crystal	system	method	remark	shortest bond length Ti-N [Å]	longest bond length Ti-N [Å]	bond length Ti-N (to the adsorbate) [Å]
bare, unpassivated (100) TiN	surface Ti atom (bonded to 5 N, and to N of the adsorbate; level with the adsorbate-free surface's top heavy atom; one of 3 alike) beside the adsorbed product of the step Ta(NtBu)(NEt2)3 → Ta(NtBu)(NEt2)2* + NEt2*, surface coverage 0.86 nm⁻²	r2SCAN+rVV10	the product may have lower forms	2.05	2.20	2.30